Calculated properties

1. In-Ga-Zn oxide (amorphous, 10:1:1 metal atomic ratio), O atom (bonded to 2 In and 1 Zn; 3.19 Å from the defect) at an O vacancy (charge +2; the missing O was bonded to 2 In and 1 Zn; nearest metals Zn at 2.2 Å, In at 2.3 Å, In at 2.9 Å, Ga at 3.0 Å and In at 3.6 Å): LAK on r2SCAN geometries (remark: such values missed their lab check; a learned potential made the glass) ¹⁷O QCC (C_Q) 5.08 MHz
2. amorphous In-Ga-Zn oxide (In:Ga:Zn = 1:3:6), O atom (bonded to 1 In, 1 Ga and 1 Zn; 2.63 Å from the defect) at an O vacancy holding one H (charge -1; as H on metal; the missing O was bonded to 1 Ga and 3 Zn; nearest metals Zn at 1.5 Å, Ga at 1.7 Å, Zn at 2.0 Å, Zn at 2.3 Å and Ga at 3.5 Å): LAK on r2SCAN geometries (remark: such values missed their lab check; a learned potential made the glass; metals trap two of the electrons, and in HSE06 such forms are almost never as stable as charge +1) ¹⁷O QCC (C_Q) 4.68 MHz
3. In-Ga-Zn oxide (amorphous, 2:1:3 metal atomic ratio), O atom (bonded to 4 Zn; 3.52 Å from the defect) at an O vacancy holding one H (charge +1; as H on metal; the missing O was bonded to 1 In and 2 Zn; nearest metals Zn at 1.8 Å, In at 2.0 Å, Zn at 2.6 Å, Zn at 3.4 Å and Zn at 3.4 Å): LAK on r2SCAN geometries (remark: such values missed their lab check; a learned potential made the glass) ¹⁷O QCC (C_Q) -2.78 MHz
4. amorphous In-Ga-Zn oxide (In:Ga:Zn = 3:2:1), O atom (bonded to 2 In and 1 Ga at 1.83 to 2.14 Å), defect-free, quenched sample 6: r2SCAN meta-GGA (remark: such values missed their lab check; a learned potential made the glass) ¹⁷O QCC (C_Q) 4.82 MHz, ηQ 0.34
5. amorphous Ga-Zn oxide (Ga:Zn = 2:1), O atom (bonded to 3 Ga at 1.86 to 1.88 Å) (the 3rd highest in coupling of 3 such), defect-free, quenched sample 8: r2SCAN meta-GGA (remark: such values missed their lab check; a learned potential made the glass) ¹⁷O QCC (C_Q) 5.25 MHz, ηQ 0.02
6. In-Ga-Zn oxide (amorphous, 2:1:2 metal atomic ratio), O atom (bonded to 2 In, 1 Ga and 1 Zn; 2.67 Å from the defect) at an O vacancy (charge +2; the missing O was bonded to 2 In and 1 Zn; nearest metals In at 2.3 Å, Zn at 2.6 Å, Zn at 2.8 Å, In at 2.9 Å and Zn at 3.2 Å): LAK on r2SCAN geometries (remark: such values missed their lab check; a learned potential made the glass) ¹⁷O QCC (C_Q) -1.66 MHz
7. amorphous Ga-Zn oxide (Ga:Zn = 1:1), O atom (bonded to 2 Ga and 1 Zn; 3.22 Å from the defect) at an O vacancy (charge 0; the missing O was bonded to 2 Ga and 2 Zn; nearest metals Ga at 1.2 Å, Ga at 1.6 Å, Zn at 2.4 Å, Zn at 2.4 Å and Zn at 3.4 Å): r2SCAN meta-GGA (remark: such values missed their lab check; a learned potential made the glass) ¹⁷O QCC (C_Q) 5.49 MHz, ηQ 0.43
8. amorphous gallium-zinc oxide (1:2 Ga:Zn), O atom (bonded to 2 Ga and 2 Zn; 3.73 Å from the defect) at an O vacancy (charge +2; the missing O was bonded to 4 Zn; nearest metals Zn at 2.2 Å, Zn at 2.6 Å, Zn at 2.8 Å, Ga at 3.1 Å and Zn at 3.3 Å): LAK on r2SCAN geometries (remark: such values missed their lab check; a learned potential made the glass; includes a lasting rearrangement of the glass) ¹⁷O QCC (C_Q) 1.97 MHz